DFT results

| compound | symmetry | method | mean distance from the Te site to its 6 nearest neighbours [Å] |
|---|---|---|---|
| CuAgLiTe₂ | C2/m | GGA-PBEsol | 2.765 |